crystal, symmetry, system, method, remark, result, observed
ZnCN2, I-42d, -, GAM, -, one-third of the trace of the high-frequency dielectric tensor 3.446; n∞ (orientational average) 1.856; birefringence Δn (ne − no) 0.459, -
Cs₃AuI₂, I4/mmm, on the lattice of Rb3AuI2, LDA, without LO-TO splitting, ω_max(Γ) 108 cm-1, -
tetragonal scheelite BiVO4, I41/a, -, r2SCAN, -, calculated electronic band gap 2.29 eV, -
L21 ScCo₂Sn, -, -, PET-OMat-S (machine-learned potential), -, E_f -0.41 eV/atom, -
rock-salt zirconium(III) nitride, Fm-3m, +3% uniaxial strain along [111], HSE06, -, calculated electronic band gap 0.00 eV, "unstrained ZrN (NaCl type, Fm-3m): band gap 0 eV (a metal, no gap)"
BeZn2SeTe2, Imm2, -, HSE06, -, calculated electronic band gap 2.46 eV, -
ZnSiPSb, Cc, -0.75% biaxial strain in the (001) plane, r2SCAN, -, calculated electronic band gap 1.16 eV, -
Pd₂CuIn, P4/mmm, -, r2SCAN, -, in-plane ρ0 × λ (⊥ c) 21.73 10⁻¹⁶ Ω m²; product of resistivity and electron mean free path along the c direction 12.27 10⁻¹⁶ Ω m², -
La₄NAsSb₂, P2/m, -, PBEsol, -, θD^el 198.0 K, -
ordered Sc₀.₇₅Al₀.₂₅N, Pm-3m, +1.5% biaxial strain in the (001) plane, HSE06, -, calculated smallest direct gap 1.431 eV; strain energy 6.391 meV/atom; half-trace of the in-plane stress tensor (compression negative) 6.347 GPa, -
NaPSSe₂, Immm, -, r2SCAN+SOC, -, calculated electronic band gap 1.30 eV, -
Na₂TaBiO₆, R3, -0.8% biaxial strain in the (0001) plane, HSE06+BSE, -, lowest direct exciton binding energy 0.391 eV; RI at 589 nm (incl. excitons) 2.449, -
Ta₂ZrWC₃, R3m, on the lattice of Ta2NbWC3, r2SCAN, -, phonon contribution to the basal-plane electrical resistivity at room temperature 75.12 μΩ-cm; e-ph resistivity at room temperature (I ∥ c) 65.93 μΩ-cm; electron-phonon coupling strength λ 0.560; average distance an electron travels between collisions at room temperature 3.330 nm, -
Hf₃NbPd₂, P4mm, -, r2SCAN+rVV10, -, mean density of states in a window of roughly ±0.2 eV centred on EF 0.604 states/eV per atom, -
CaTi₂Ir₃, P4/mmm, -, PBEsol, -, lowest q = 0 optical phonon frequency ν_opt (minus sign if imaginary) 64.85 cm-1, -
TaNb₃AsBi₃, Pmm2, +2.4% uniaxial strain along [010], PBEsol, -, lowest q = 0 optical phonon frequency ν_opt (minus sign if imaginary) 42.44 cm-1, -
TaPt₅, C2/m, -, rVV10, -, calculated electronic band gap 0.00 eV, -
Ta₂AgPdAl₂, C2/m, -, r2SCAN, without LO-TO splitting, ω_max(Γ) 479 cm-1, -
Ga4NP2Sb, P-4m2, -, LDA, -, V/N 19.0 A^3/atom, -
Ga₃Al₃P₄As₂, Pmm2, -, DD-RSH-CAM, -, calculated smallest direct gap 2.165 eV, -
Sr₂SiO₄ (distrontium silicate), Fddd, -, HSE06, -, B0 90 GPa, -
Ir₂TiGa, Fm-3m, -, MS0, -, V/N 14.2 A^3/atom, -
NaBeP, P4/nmm, -, r2SCAN+D3(BJ)-ATM, -, one-third of the trace of the high-frequency dielectric tensor 6.657; n∞ (orientational average) 2.580, -
TaRhPdAg, Pmmm, -, PET-MAD-S 1.6 (machine-learned potential), -, B0 177 GPa, -
MoIr₃, P6₃/mmc, "+1.5% biaxial strain in the (0001) plane, other dimensions held", PET-OMat-S (machine-learned potential), -, strain energy 12.83 meV/atom; half-trace of the in-plane stress tensor (compression negative) 9.630 GPa, -
YInAl₂N₄, I-4, -, LDA, -, lowest q = 0 optical phonon frequency ν_opt (minus sign if imaginary) 163.8 cm-1, -
ScPtPd₂, P4/mmm, at 5 GPa, PBEsol, without LO-TO splitting, ω_max(Γ) 236 cm-1, -
KB3S5, P1, -2.4% uniaxial strain along [010], r2SCAN, -, V/N 20.6 A^3/atom, -
Co3Pt, Pm-3m, -, HISS, doubtful: the cell isn't fully relaxed, V/N 13.3 A^3/atom, -
Ni2PtAg3Bi6, R-3, -0.5% biaxial strain in the (0001) plane, WC, -, calculated electronic band gap 0.00 eV, -
CaLaLuZn, I4/mmm, -, PET-OMat-S (machine-learned potential), -, Voigt–Reuss–Hill shear modulus 18.71 GPa; VRH Young's modulus 46.62 GPa; elastic constant C11 60.32 GPa; elastic constant C12 17.78 GPa; elastic constant C13 20.04 GPa; elastic constant C33 41.86 GPa, -
alpha-ditantalum carbide, -, +1.2% shear strain between [11-20] and [1-100], rSCAN, doubtful, average Fermi velocity 4.467 10⁵ m/s, -